First-principles data

When a neutral vacant As site (Va_{As}) in indium aluminum arsenide (In7AlAs8) in #216 (Wyckoff 16e, x = 0.88, y = 0.88, z = 0.88, arsenic-rich growth conditions) is calculated with r2SCAN+rVV10, the E_f is 2.68 eV.